First-principles data

- Pt<sub>5</sub>Se<sub>9</sub>Te (P1, no. 1), neutral vacancy on the selenium sublattice (site 2 of 9), 30-atom supercell, elemental reference states: hybrid DFT (HSE06) (remark: doubtful: it includes the strain energy of another functional's geometry) formation energy 1.9 eV